DFT results

Compound  Space group  Case  Theory  Remark  Result
gaseous FeF(CO)  -  name: carbonylfluoroiron  ωB97M-V//ωB97X-D3(BJ)  not checked against measurements  adiabatic ionization energy 7.81 eV
Ca+Hf co-substituted rocksalt GaN (cation-site fractions: 16.7% Ca, 16.7% Hf)  -  cell and ions relaxed to zero stress, single Ga32Ca8Hf8N48 SQS cell  DFT-LDA  not checked against measurements  lattice constant a 4.462 Å
amorphous WO3 with 4.1 × 10¹⁴ OH/cm² (model of W native oxide)  -  MoCl5 adsorbed on a full inhibitor layer of butanethiol (bound by BuSH + OH* → C4H9S* + H2O; 4.1 per nm²), in-plane cell area 1.46 nm²  transition-state theory on r²SCAN+rVV10  not checked against measurements; one patch of a glass that a learned potential made; with estimated vibrations  Arrhenius activation energy of molecular desorption (400 °C) 0.52 eV; log10 of the prefactor of molecular desorption in s⁻¹ (400 °C) 16.5; log10 of the rate constant of molecular desorption in s⁻¹ (250 °C) 11.5; log10 of the rate constant of molecular desorption in s⁻¹ (400 °C) 12.6
an isolated pair of neutral Ar and Kr atoms  -  lowest electronic state found  scalar-relativistic r²SCAN  -  highest occupied orbital energy (3 Å apart) -9.16 eV; highest occupied orbital energy (3.25 Å apart) -9.41 eV; highest occupied orbital energy (3.5 Å apart) -9.54 eV
bare Ru(0001)  -  I atom (bonded to Hf, and to 2 Ru of the surface; one of 2 alike) of intact adsorbed HfI4, coverage 0.99 per nm²  r²SCAN+rVV10  partly dissociated, with a bond stretched by over 18%  bond length I-Hf 3.08 Å; shortest bond length I-Ru (to the surface) 2.74 Å; longest bond length I-Ru (to the surface) 2.84 Å; height above the adsorbate-free surface's top heavy atom 2.5 Å
molybdenum disilicide  I4/mmm  free-standing 0.63 nm diameter [001] nanowire, wire stoichiometry Mo6Si12, 18 atoms in the 1D unit cell  PBEsol on rescaled r²SCAN geometries  this method missed its lab check on elements' work functions  work function 4.47 eV
AuCl(PF3)⁺ → AuCl⁺ + PF3 (gas phase)  -  -  ωB97M-V//ωB97X-D3(BJ)  not checked against measurements  dissociation energy at 0 K 2.26 eV
H-passivated Si(100)-2×1 surface made up of H–Si–Si–H dimers  -  band of the scissor of CH2 bonded to two C (mixed with the antisymmetric deformation of CH3 bonded to C; one mode per cell) at the reacting site after the step Si-H* + Si(nPr)Cl3 → Si-Si(nPr)Cl2* + HCl, 1.2 nm² per periodic cell  r²SCAN+rVV10  the product may have lower forms  harmonic wavenumber 1471 cm-1
InGaZnO4 in the amorphous state  -  O atom (bonded to 3 In and 1 Ga; 3.37 Å from the defect) at an O vacancy holding one H (charge +1; as H on metal; the missing O was bonded to 3 In and 1 Ga; nearest metals In at 2.1 Å, In at 2.2 Å, Ga at 2.3 Å, In at 2.3 Å and Ga at 3.3 Å)  HSE06 on r²SCAN geometries  such values missed their lab check; a learned potential made the glass  quadrupole coupling C_Q of ¹⁷O -2.12 MHz
alpha-alumina  R-3c  Co interstitial, lowest formation energy configuration for each q  r2SCAN meta-GGA  not checked against measurements  transition level above valence band (+2/+1) 2.59 eV; pressure coefficient of the transition level's height above the valence band (+2/+1) -12 meV/GPa; pressure coefficient of the transition level's depth below the conduction band (+2/+1) 62 meV/GPa
Sn-doped tetragonal ZrO2 (P42/nmc) with 3.12% of the cation sites substituted  -  cell and ions relaxed to zero stress, single Zr31SnO64 SQS cell  r2SCAN meta-GGA  not checked against measurements  mean optical permittivity 5.06
the aqueous conversion of [WO(C2O4)(OH)2(H2O)] (distorted octahedral, singlet, ligand bound by 2 carboxyl O) to [WO(C2O4)(OH)2] (square pyramidal, singlet, ligand bound by 2 carboxyl O)  -  balanced by liquid water; ligand, in any protonation state: oxalate  PBE0-D3(BJ)/SMD//B3LYP-D4 with no outer waters  not checked against measurements  standard Gibbs energy change at 25 °C 18.7 kJ/mol
slab model of the tetragonal ZrO2 (110) surface (P42/nmc, free-standing, 6 cation layers)  -  indexing cell 3.6 × 3.6 × 5.2 Å, biaxial strain: -1.5%, adsorbates: none  r²SCAN+rVV10  not checked against measurements; it may have no barrier to the lower form; only metastable  surface stress along the cell's 5.01 Å edge (positive if tensile) 4.47 N/m; surface stress perpendicular to the cell's 5.01 Å edge (positive if tensile) 6.25 N/m; magnitude of the shear surface stress along the cell's 5.01 Å edge 0.04 N/m
unmodified copper (111)  -  ordered monolayer of the alcohol C4H10O (R-OH → RO* + ½ H2, R = butyl), molecular coverage 3.64 nm⁻², 1 per periodic cell  rev-vdW-DF2  this kind of calculation missed its lab check; such changes were mostly too negative  change in work function on coating -1.50 eV
amorphous In-Ga-Zn oxide (In:Ga:Zn = 1:2:1)  -  O atom (bonded to 1 In and 2 Ga; 3.09 Å from the defect) at an O vacancy (charge +2; the missing O was bonded to 1 In and 2 Ga; nearest metals Ga at 2.0 Å, In at 2.4 Å, Ga at 2.6 Å, Zn at 2.6 Å and In at 3.2 Å)  r2SCAN meta-GGA  not checked against measurements; a learned potential made the glass; includes a lasting rearrangement of the glass; without the cell's charged background, about 0.2 eV higher per unit of positive charge; with the core hole its sign may differ  initial-state O 1s binding-energy shift (relative to its element's mean in the defect-free film) 0.17 eV; initial-state O 1s binding-energy shift (relative to the same atom without the defect) -0.19 eV
the gas-phase dissociation MoCp2(OMe)2⁺ → MoCp(OMe)2 + Cp⁺  -  -  ωB97M-V//ωB97X-D3(BJ)  not checked against measurements  dissociation energy at 0 K 4.56 eV